With r2SCANh, we obtain for SrScInO4 (Cmc21) (remark: doubtful: it includes the strain energy of another functional's geometry) a ΔE<sub>mix</sub> vs. Cmcm SrSc<sub>2</sub>O<sub>4</sub> and Cmcm SrIn<sub>2</sub>O<sub>4</sub> of 13.71 meV/atom.